F-43m InAs host with silicon incorporated at 1.56% of the indium lattice positions (2.8×10²⁰ cm⁻³), periodically repeated neutral impurity, at the pure host's r2SCAN+rVV10 lattice constants, SOC not included; r²SCAN (remark: the same calculation in HSE06 missed its lab check; the sampled k-points may miss some valleys); upward shift of the absorption onset energy (pristine host, same electron density, uniform neutralising background) 1.287 eV; electron optical effective mass (undoped host, same electron concentration, jellium background) 0.233 m0; bare plasma energy of the jellium-doped host at the same electron density 1.28 eV
gaseous SnH3(NMe2)⁺, doublet, cation of: (dimethylamido)trihydridotin; ωB97X-D3(BJ); zero-point energy correction 2.760 eV